At the GGA-PBEsol level, Bi substituting for Te in Cd3ZnSe3Te in P3m1 (1 in 4) (remark: doubtful: the moment doesn't fit the electron count, so bands are partly filled on this k-mesh) shows a total magnetization of the cell of 0.557 μB and a maximum local spin moment of 0.145 μB.

According to r2SCAN meta-GGA, Ta replacing W in a sheet of WCu₂P₂Cl₂ (1 in every 4 substituted) has a total magnetization of the cell of 1 μB and a maximum local spin moment of 0.160 μB.

At the r2SCAN meta-GGA level, a neutral Si vacancy (site 2 of 2) in HfSi₅N₈ in I4̄, No. 82 (28-atom simulation cell) (remark: doubtful: the cell, or its vacuum, may be too small for this result) shows a total magnetization of the cell of 2 μB and a maximum local spin moment of 0.506 μB.

According to GGA-PBE, C replacing N in B1 AlN (6.25% C substitution) (remark: doubtful) has a total magnetization of the cell of 0.341 μB and a maximum local spin moment of 0.065 μB.

At the WC level, Se replacing N in NaNO₂ in Imm2, No. 44 (1 in every 8 substituted) shows a total magnetization of the cell of 1 μB and a maximum local spin moment of 0.239 μB.

According to GGA-PBEsol, a neutral N interstitial in GeSi5N8 in R-3m (28-atom cell) has a total magnetization of the cell of 1 μB and a maximum local spin moment of 0.285 μB.

At the DFT-LDA level, In substituting for Ge in GeS2 in Ibam (under -2.4% of biaxial strain in the (001) plane, 1 in 12) (remark: doubtful: the run may have ended in a false, metastable or unconverged electronic or spin state) shows a total magnetization of the cell of 0.154 μB and a maximum local spin moment of 0.032 μB.

At the rSCAN level, Fe replacing Co in B2 CoSi (1 in every 16 substituted) (remark: doubtful) shows a total magnetization of the cell of 14.41 μB.

At the GGA-PBEsol level, Bi replacing Ge (site 2 of 2) in GeSi₂N₄ in Pm, No. 6 (12.5% Bi substitution) shows a total magnetization of the cell of 1 μB and a maximum local spin moment of 0.165 μB.

At the vdW-DF level, Sc substituting for Ti in HfTiO4 in Pmc21 (1 in 4) shows a total magnetization of the cell of 1 μB and a maximum local spin moment of 0.197 μB.

At the PBE+D3(BJ) level, Bi replacing Mo in 2H-MoS₂ in P6₃/mmc, No. 194 (1 in every 8 substituted) (remark: doubtful) shows a total magnetization of the cell of 0.059 μB and a maximum local spin moment of 0.013 μB.

According to r2SCAN+D3(BJ), Cu substituting for Mg in MgO in Fm-3m (1 in 16) has a total magnetization of the cell of 1 μB and a maximum local spin moment of 0.644 μB.

At the GGA-PBEsol level, Bi replacing Ti in TiSiO₄ in F4̄3m, No. 216 (1 in every 4 substituted) shows a total magnetization of the cell of 0.999 μB and a maximum local spin moment of 0.196 μB.

At the HSE06 hybrid DFT level, a neutral Ga-on-As antisite (next to 1 Al and 3 In) in AlGaIn₂As₄ in R3m, No. 160 (32-atom simulation cell) (remark: doubtful) shows a total magnetization of the cell of 0.495 μB and a maximum local spin moment of 0.093 μB.

According to B3LYP, a neutral P vacancy (site 2 of 4) in In5GaP4As2 in P1 (24-atom cell) (remark: doubtful) has a total magnetization of the cell of 0.500 μB and a maximum local spin moment of 0.070 μB.

At the GGA-PBEsol level, Nb substituting for V in a sheet of VSe2 (under +1.5% of biaxial strain in its plane, 25% Nb) (remark: not the ground state; doubtful) shows a total magnetization of the cell of 1.232 μB and a maximum local spin moment of 0.408 μB.

According to RPBE, Bi replacing Te (site 3 of 5) in Mn₂Cd₃Te₅ in Cm, No. 8 (1 in every 15 substituted) has a total magnetization of the cell of 29 μB and a maximum local spin moment of 4.244 μB.

At the r2SCAN+D3(BJ) level, As replacing O (4-fold site) in hexagonal La₂O₃ in P3̄m1, No. 164 (1 in every 18 substituted) shows a total magnetization of the cell of 1 μB and a maximum local spin moment of 0.417 μB.

At the GGA-PBEsol level, Zn replacing Al in AlInS₃ in R3̄, No. 148 (1 in every 6 substituted) (remark: doubtful: the moment doesn't fit the electron count, so bands are partly filled on this k-mesh) shows a total magnetization of the cell of 0.750 μB and a maximum local spin moment of 0.115 μB.

At the vdW-DF-cx level, Cl replacing S (site 2 of 4) in Ga₃InS₄ in P3m1, No. 156 (1 in every 16 substituted) (remark: doubtful: the moment doesn't fit the electron count, so bands are partly filled on this k-mesh) shows a total magnetization of the cell of 0.556 μB and a maximum local spin moment of 0.067 μB.

According to GGA-PBEsol, a neutral Se vacancy (site 1 of 3) in Ta₂Se₅ in Pbam, No. 55 (28-atom simulation cell) (remark: doubtful) has a total magnetization of the cell of 0.363 μB and a maximum local spin moment of 0.051 μB.

According to GGA-PBE, a neutral Sc vacancy in InScN₂ in R3̄m, No. 166 (32-atom simulation cell) (remark: doubtful) has a total magnetization of the cell of 0.242 μB and a maximum local spin moment of 0.051 μB.

According to r2SCAN meta-GGA, Ge substituting for Bi (site 2 of 2) in NiBi2TiS6 in R3 (1 in 8) (remark: not the ground state) has a total magnetization of the cell of 9 μB and a maximum local spin moment of 1.344 μB.

According to RPBE, a neutral Zn vacancy (4-fold site) in Zn₄ScNaN₄ in P2/m, No. 10 (30-atom simulation cell) (remark: doubtful: the moment doesn't fit the electron count, so bands are partly filled on this k-mesh) has a total magnetization of the cell of 0.823 μB and a maximum local spin moment of 0.386 μB.